Calculated properties

crystal & system & theory & remark & net number of Cu atoms deposited per unit area per cycle at 400 °C [atoms/nm²] \\
\hline
thermal ALD of Cu on Cu(111) from [CuI]3, then CH3CH2OH & doses: 10 Pa for 2 s then 100 Pa for 10 s, with 5 s purges & a mean-field microkinetic model on rev-vdW-DF2 (worse than guessing on published processes) & this model missed its lab check; growth may be false or begin too cold, as the functionals may put it too far downhill; by-products leave only because the model's crowding weakens their binding; unlimited, CVD-like growth from an endless supply of gas & 3.0 \\